According to r2SCAN+rVV10, a (112̄2) slab of hexagonal Hf₅Si₃ [P6₃/mcm, #193] has a γ_surf of 2.28 J m⁻².

At the r²SCAN level, the (331) surface of Ba2SrSeO6 [Fm-3m] shows a γ_surf of 1.00 J m⁻².

According to r²SCAN, the (001) surface of ZrGa3 [I4/mmm] has a γ_surf of 1.61 J m⁻².

At the r2SCAN+U level, a (101̄) slab of monoclinic LaY₁₅Mo₁₆O₄₈ [Cm, #8] shows a γ_surf of 1.69 J m⁻².

According to r²SCAN, the (111) surface of Ti2GaAl [P4/mmm] has a γ_surf of 1.80 J m⁻².

According to r²SCAN, a (021) slab of orthorhombic Cu₃In [Pmmn, #59] has a γ_surf of 1.05 J m⁻².

According to r²SCAN, a (101) slab of triclinic Ga₃₁O₄₅(BO₃) [P1, #1] has a γ_surf of 1.32 J m⁻².

According to r²SCAN, a (110) slab of cubic Ag₃GeO₄ [P4̄3n, #218] has a γ_surf of 0.61 J m⁻².

At the r2SCAN+rVV10 level, the (11-23) surface of CdGa4Sb4Se [R3m] shows a γ_surf of 0.76 J m⁻².

According to r²SCAN, the (012) surface of Ag2BeSiO4 [Pca21] has a γ_surf of 0.73 J m⁻².

According to r²SCAN, the (10-13) surface of CaYCuAs2 [P63mc] has a γ_surf of 1.15 J m⁻².

At the r²SCAN level, a (210) slab of tetragonal Zr₃Si₂ [P4/mbm, #127] shows a γ_surf of 2.23 J m⁻².

According to GGA-PBEsol, the (001) surface of ZnAu2O4 [I41/amd] (remark: may be polar) has a γ_surf of 0.64 J m⁻².

At the r²SCAN level, the (010) surface of NaTl7Ti8W8O40F8 [Cm] (remark: perhaps lowered by a distortion) shows a γ_surf of 0.73 J m⁻².

At the r²SCAN level, a (100) slab of triclinic AgMg₃Al₄(HPO₄)₄(PO₄)₄·8H₂O [P1, #1] (remark: may be polar) shows a γ_surf of 0.64 J m⁻².

According to r²SCAN, the (001) surface of NiTeO3 [Pnma] has a γ_surf of 0.44 J m⁻².